First-principles data

N in hcp Ru at the symmetric tilt grain boundary with boundary plane (10-12) and rotation axis [1-210], one solute atom per 0.69 nm² / RPBE (remark: the same calculation in r2SCAN missed its lab check) / min E_seg vs. interstitial solute in bulk Ru (E_seg < 0: segregation favored): -0.97 eV